Calculated properties

unfunctionalized NiAl(110), ordered monolayer of the alcohol C18H38O (R-OH → RO* + ½ H2, R = octadecyl), 1-molecule cell, 4.33 molecules/nm² | rev-vdW-DF2 (remark: this kind of calculation missed its lab check) | monolayer thickness (from the uncoated surface's top atom to the molecules', not counting H) 18.7 Å
clean Re(0001) single-crystal surface, ordered monolayer of the thiol C8H18S (R-SH → RS* + ½ H2, R = octyl), 1-molecule cell, 5.08 molecules/nm² | rev-vdW-DF2 (remark: this kind of calculation missed its lab check) | monolayer thickness (from the uncoated surface's top atom to the molecules', not counting H) 11.3 Å